Computed values

compound & symmetry & case & method & result \\
\hline
orthorhombic RbLaIn$_{4}$I$_{8}$ & Pnnm, no. 58 & - & r2SCAN & electronic contribution to the dielectric constant from r2SCAN 5.13 \\
LaY3Rh3PtSbTe3 & R3m & temperature: 600, bands: hse06, carriers: holes, doping: 19 & AMSET without the carriers' screening of phonons (r2SCAN's bands fitted to HSE06's, with spin-orbit coupling) & hole mobility at 600 K (AMSET) 249 cm² V⁻¹ s⁻¹; AMSET-calculated p-type mobility at 600 K along the axis with the second-highest mobility 289 cm² V⁻¹ s⁻¹; relative contribution of polar optical phonons to hole scattering in the pure crystal at 600 K 97 %; inverse hole lifetime due to polar phonons in the impurity-free crystal at 600 K 26.0 per ps; μ$_{h}$ (p = 10¹⁹ cm⁻³, 600 K, AMSET) 182 cm² V⁻¹ s⁻¹; electrical conductivity σ computed with AMSET for 10¹⁹ cm⁻³ hole doping at 600 K 292 S/cm \\
tetragonal LiBe$_{2}$AlS$_{4}$ & I$\bar{4}$, no. 82 & - & r2SCAN & V/N 16.7 Å³/atom \\
rhombohedral MgPdO$_{3}$ & R$\bar{3}$, no. 148 & - & HSE06 & calculated direct gap E$_{g}$^dir 3.48 eV \\